Computed values

1. Al2S2Se [C2/m, #12], free-standing 2D crystal, 1L: r2SCAN+D4 (remark: doubtful) ionization potential (IP) 6.10 eV